First-principles data

| Crystal | Symmetry | Case | Method | Calculated band gap [eV] |
|---|---|---|---|---|
| Ni7Al3 | C2/m | (010) surface, 5.4 Å film | HSE06 | 0.0 |